Calculations on diffusion of the Si vacancy along the coincidence interface of tetragonal MoSi2(110) with Si-terminated 3C-SiC(111) (periodic interface cell with 4:9 surface cells, 0.1° between the lattices, SiC strain -2% × -2.3%) with RPBE (remark: the same calculation in r2SCAN missed its lab check; an idealized interface) yield a segregation energy from the same defect in bulk MoSi2 (negative if bound) of -0.94 eV.
With optB88-vdW//rev-vdW-DF2, we obtain for the elementary step RuO3* → RuO2* + O* on I-covered Ru(0001) with 5.9 preadsorbed I atoms per nm² (lateral cell area: 1.02 nm²) (remark: the same calculation in rev-vdW-DF2 missed its lab check on clean surfaces' barriers; the saddle has no imaginary mode on a rigid slab; any barrier to entering the layer is left out) an energy of the transition state relative to the gas-phase reactant of -2.83 eV.
Calculations on an inhibitor layer of 1-hexene (bound by BuCHCH2 → C6H11* + ½ H2) on bare W(110) (1.48 nm² cell) with RPBE//r2SCAN+rVV10 (remark: r2SCAN+rVV10 missed its lab check on layers' densities and losses) yield a reaction energy per added molecule (from 0 to 0.7 per nm²) of -0.33 eV, a reaction energy per added molecule (from 0.7 to 1.3 per nm²) of -0.17 eV, a reaction energy per added molecule (from 1.3 to 2 per nm²) of 0.30 eV, a reaction energy per added molecule (from 2 to 2.7 per nm²) of 0.01 eV, a reaction energy per added molecule (from 2.7 to 3.4 per nm²) of 0.64 eV and a reaction energy per added molecule (from 3.4 to 4 per nm²) of 1.64 eV.
With r2SCAN+rVV10, we obtain for HexSH adsorbed on amorphous SiO2 with 4.1 F per nm² (coverage 0.69 per nm², intact) (remark: not checked against measurements; one small patch, and a learned potential made the glass; the surface is metastable, as it has a lower form) an adsorption energy (negative if bound) of -0.64 eV.
Calculations on the V_O-N_O complex in rutile SnO2 (charge +2, spin 1/2, about C2v symmetry, nucleus: O with 3 Sn at 2.02 to 2.09 Å, 4.05 Å from the atom with the most spin, mean of 2 alike) with HSE yield a principal ¹⁷O hyperfine value (smallest in size) of -0.25 MHz, a principal ¹⁷O hyperfine value (middle in size) of -0.68 MHz, a principal ¹⁷O hyperfine value (largest in size) of -0.78 MHz and a core-polarization part of the isotropic ¹⁷O hyperfine coupling of 0.12 MHz.
With r2SCAN+rVV10, we obtain for a zero-bias junction of w-AlN(0001) with Al-terminated NiAl(001) on both sides (ferroelectric thickness 8 cation layers, mismatch strain applied to CsCl-type NiAl, abrupt junctions, one domain, layer 1 next to the electrode that P points away from) (remark: not checked against measurements; the electrode is strained by up to 6.0%) a mean cation Bader charge in cation plane 1 of 2.39 e, a mean cation Bader charge in cation plane 2 of 2.40 e, a mean cation Bader charge in cation plane 3 of 2.40 e, a mean cation Bader charge in cation plane 4 of 2.40 e, a mean cation Bader charge in cation plane 5 of 2.40 e and a mean cation Bader charge in cation plane 6 of 2.40 e.
With transition-state theory on r2SCAN+rVV10 (no better than guessing on published processes), we obtain for the initial uptake of tetrakis(dimethylamido)hafnium after the inhibitor iodoethane (100 Pa; a layer with a one-molecule gap in each cell wherever it stays) on clean ruthenium (0001) versus OH-terminated amorphous HfO2 (6.7 OH/nm²) (gas-phase precursor at a pressure of 10 Pa) (remark: this method missed its lab check on sticking probabilities; first steps on ideal surfaces, not a film's selectivity; one patch of a glass that a learned potential made; the limits are for a further step that takes 1 s or no time; this approach missed its lab check on selectivity; uptake on HfO2 may be too low; uptake on Ru(0001) may be too high) a lower limit of log10 of the uptake rate on Ru(0001) over that on HfO2 (350 °C) of -3.8 and a upper limit of log10 of the uptake rate on Ru(0001) over that on HfO2 (350 °C) of -2.5.
With HSE, we obtain for the point defect Nb_i in Si-I (charge 0, spin 1/2, about C3v symmetry, nucleus: Si with 4 Si at 2.31 to 2.40 Å and 1 Nb at 2.52 Å, 2.52 Å from the atom with the most spin) (remark: sensitive to the k-mesh; rough, as it's sensitive to the k-mesh; the isotropic part lacks core polarization) an isotropic ²⁹Si hyperfine coupling a of 29.8 MHz and an axial ²⁹Si hyperfine coupling b (A∥ = a + 2b) of -1.39 MHz.
Calculations on the gas-phase reaction RuHBr2 → RuBr + HBr with transition-state theory on ωB97M(2)//PBE0-D3(BJ) (remark: not checked against measurements; the saddle lies below the separated products; spin-orbit coupling is treated only roughly) yield a log10 of the high-pressure rate constant in s⁻¹ (200 °C) of -7.0, a log10 of the high-pressure rate constant in s⁻¹ (300 °C) of -2.9 and a log10 of the high-pressure rate constant in s⁻¹ (400 °C) of -0.1.
Calculations on the EI fragmentation pathway InF + e⁻ → In⁺ + F + 2e⁻ (gas phase) with CCSD(T)//ωB97X-D3(BJ) (remark: not checked against measurements) yield a thermochemical threshold energy at 0 K of 11.13 eV.
With PBE0-D3(BJ)//ωB97X-D3(BJ), we obtain for Br⁺ fragment ion production via e⁻ + CdBr2 → CdBr + Br⁺ + 2e⁻ in the gas phase (remark: not checked against measurements) a thermochemical threshold energy at 0 K of 15.14 eV.
With RPBE//rev-vdW-DF2, we obtain for the elementary step CCHCHC(C)CC* + * → CCHCHC(C)C* + C* on Ir(211) an activation barrier from the adsorbed reactant of 1.89 eV.
With HISS, we obtain for N occupying the oxygen site in amorphous 3:1:2 In-Ga-Zn oxide (remark: a learned potential made the glass; not checked against measurements, and a related check on crystals missed; a single hole may be bound too weakly) a standard deviation over sites of the effective correlation energy U of 1.12 eV.
With PBE0-D3(BJ)/SMD//B3LYP-D4, we obtain for NH3-assisted hydrolysis of the Ga–P bond in the GaP cluster model Ga(OH)2(H2O)-PH2 in aqueous solution (3 more waters included explicitly, 1 mol dm⁻³ etchant, proceeds by hydrolysis) (remark: this method missed its lab check; the change with temperature is unreliable; the metal has fewer neighbors than in many solids, so may react far more easily than its film; the metal may hold too few waters; ωB97M-V's barriers on metals are below measured ones) a log10 of the Eyring rate per bond in s⁻¹ (80 °C, 1 mol/L of etchant) of 2.0.
With r2SCAN+rVV10 with HSE06 band edges, we obtain for the point defect Sn_Ge in alpha-GeTe (chemical potentials referenced to the elemental phases) (remark: not checked against measurements) a formation energy with Fermi level in mid gap of -0.33 eV and a most stable charge with Fermi level in mid gap of 0.00 e.
With CCSD(T) with measured sublimation enthalpies and rev-vdW-DF2's formation energy of the solid, we obtain for the reaction 2 Ni(dmap)2(g) + 2 SiHCl3(g) → Ni2Si(s) + 4 CH3N(CH3)CH2C(CH3)O(g) + SiCl4(g) + 2 H2(g) + 2 HCl(g) (dmap: 1-dimethylamino-2-propoxide) a reaction enthalpy at 298 K of 2.65 eV.
Calculations on a shorted capacitor of polar (Pca21) Hf0.5Zr0.5O2 (111) between Ru(0001) electrodes (6 cation planes thick, ordered alloy, hcp Ru strained to fit the film, abrupt single-domain model, polarization counted from cubic fluorite, polarized from bottom to top, with one added O atom in the top electrode, one per 45 Å², neutral cell) with r2SCAN+rVV10 (remark: not checked against measurements) yield a formation energy of the added O (relative to O2 at 0 K, uncorrected) of 0.01 eV, a number of electrons that the defect gives the bottom electrode's own atoms (Bader) of 0.00, a number of electrons that the defect gives the top electrode's own atoms (Bader) of -0.87, a Bader charge of the added O of -0.89 e and a depth of the added O past the electrode's first metal plane of 1.32 Å.
Calculations on the reaction Si-N + HF → Si-F + H-N of one molecule with one Si-N bond in amorphous phase of Si4O5N2 (single 1.62 Å bond picked for low TS energy, attacked Si 4-fold coordinated by N, leaving N 2-fold coordinated by Si, bond angle at that N 142°) with r2SCAN+rVV10 (remark: this method missed its lab check on reaction energies; a learned potential made the glass; the attacked bond doesn't fully break) yield a free energy of reaction (each gas at 1 bar, 25 °C) of -1.11 eV, a free energy of reaction (each gas at 1 bar, 400 °C) of -0.52 eV and a free energy of reaction (each gas at 1 bar, 900 °C) of 0.25 eV.
With scalar-relativistic LDA, we obtain for the Ga–Sr pair (neutral atoms, isolated) (head-on impact, CM-frame energies, lowest electronic state obtained) (remark: not checked against measurements) a distance of closest approach (at 1000 eV) of 0.609 Å and a distance of closest approach (at 3000 eV) of 0.4251 Å.
Calculations on CsCl-type RuSi(110) carrying a lone H adsorbate in every surface cell (surface cell area 96 Å²) with LAK + Boltzmann transport (remark: the same calculation in r2SCAN missed its lab check on pure metals; a wider cell would probably scatter more) yield a diffuseness 1 - p of electron scattering (share of drift momentum lost, 0 if specular) of 0.304, an added resistivity times thickness per surface of a thick film (averaged over current directions) of 9.83 μΩ cm nm, an added resistivity times thickness per surface of a thick film (current along [001]) of 6.01 μΩ cm nm, an added resistivity times thickness per surface of a thick film (current along [1-10]) of 13.74 μΩ cm nm, a diffuse-scattering cross-section per defect of 1.3 Å² and a rise in resistivity times thickness over the clean surface's, scaled to one defect per nm² of 0.42 μΩ cm nm.
Calculations on Hf0.5Zr0.5O2 + 6.25 at.% Ge (cation basis), orthorhombic Pbca, antipolar (coherent with the (111) plane of the polar phase at +1% biaxial strain, in its own most stable orientation, one SQS supercell (Hf15Zr15Ge2O64)) with LDA (remark: not checked against measurements) yield a calculated band gap (counting any defect levels) of 3.3 eV.
Calculations on the complex of AlH2(CH3) with SiHCl2CH3 formed when AlH(CH3)2 and SiH2Cl2 exchange ligands in the gas phase (S = 0) with r2SCAN-D4//ωB97X-D3(BJ) (remark: not checked against measurements) yield an enthalpy at 298 K relative to the separated reactants of -49.2 kJ/mol.
With r2SCAN+rVV10, we obtain for single In atom on free-standing monolayer 1H-MoS2 with a V_MoS3 vacancy complex (one Mo and three neighbouring S, cut from the upper face) (adatom arriving from the upper side, at its relaxed position) a Bader charge of In of 0.57 e, a Hirshfeld moment of In of 0.05 μB, a net spin moment of 1 μB and a shortest In-Mo distance of 3.24 Å.
Calculations on the aqueous half-reaction [Mn(NH3)4(H2O)2]³⁺ + e⁻ ⇌ [Mn(NH3)4(H2O)2]²⁺ with PBE0-D3(BJ)/SMD//B3LYP-D4 with no outer waters and a literature proton hydration energy (remark: the same calculation in ωB97M-V/SMD missed its lab check; the method's mean absolute error on like measurements is 0.38 V) yield a standard reduction potential vs SHE of 1.02 V.